DFT results

Task: estimate the DFT-r2SCAN result for magnesium metasilicate(100) (P-1).
Answer: specific surface energy 0.6 J m⁻²

Q: What does derived from the RPA on the volume (on r2SCAN's orbitals) give for Ba3Ga(BO3)3 (R-3)?
A: The RPA mass density is 5.23 g/cm3.